Calculations on a Si_{Ga} center in monoclinic Cu2Ga2Te3S [C2, no. 5] with r2SCAN+rVV10 with HSE06 band edges yield a zero phonon line (hole capture at charge 0) of 1.26 eV, a relaxation energy (hole capture at charge 0) of 0.33 eV, a mean phonon energy (hole capture at charge 0) of 22 meV, a lower bound on the Huang Rhys factor (hole capture at charge 0) of 15.2, a classical barrier to nonradiative capture (hole capture at charge 0) of 0.65 eV and an emission peak if radiative (hole capture at charge 0) of 0.93 eV.
With r2SCAN+rVV10 with HSE06 band edges, we obtain for V on Na's site in RbNaS [P4/nmm] (remark: further charges may be stable) a zero phonon line (electron capture at charge +2) of 1.78 eV, a relaxation energy (electron capture at charge +2) of 0.85 eV, a mean phonon energy (electron capture at charge +2) of 24 meV, a lower bound on the Huang Rhys factor (electron capture at charge +2) of 35.9, a classical barrier to nonradiative capture (electron capture at charge +2) of 0.25 eV and an emission peak if radiative (electron capture at charge +2) of 0.92 eV.
Calculations on a Sb_{Sn} center in tetragonal MgSnP2 (magnesium tin phosphide) [I-42d, no. 122] with r2SCAN with HSE06 band edges yield a zero phonon line (hole capture at charge 0) of 1.51 eV, a relaxation energy (hole capture at charge 0) of 0.25 eV, a mean phonon energy (hole capture at charge 0) of 34 meV, a lower bound on the Huang Rhys factor (hole capture at charge 0) of 7.5, a classical barrier to nonradiative capture (hole capture at charge 0) of 1.55 eV and an emission peak if radiative (hole capture at charge 0) of 1.25 eV.
With r2SCAN with HSE06 band edges, we obtain for a V_{B} center in hexagonal Sr3(BO3)P [P63/mmc, no. 194] (remark: further charges may be stable) a zero phonon line (hole capture at charge -3) of 1.62 eV, a relaxation energy (hole capture at charge -3) of 0.71 eV, a mean phonon energy (hole capture at charge -3) of 37 meV, a lower bound on the Huang Rhys factor (hole capture at charge -3) of 19.2, a classical barrier to nonradiative capture (hole capture at charge -3) of 0.29 eV and an emission peak if radiative (hole capture at charge -3) of 0.91 eV.